{"compound": "UO2Br", "space_group": "Cmcm", "system": "+2.4% uniaxial strain along [100], other dimensions held", "method": "vdW-DF2", "remark": "doubtful: the gap is so narrow that the bands may be crossed or inverted", "theoretical electronic band gap [eV]": 0.04}